| formula | symmetry | case | method | remark | overall reaction energy per removed atom [eV] |
|---|---|---|---|---|---|
| bulk GaF3 | R-3c | etch reaction GaF3(s) + 2 PEt3(g) → GaF3(PEt3)2(g) | RPBE//r2SCAN+rVV10 | only r2SCAN+rVV10 has a lab check's verdict | -0.54 |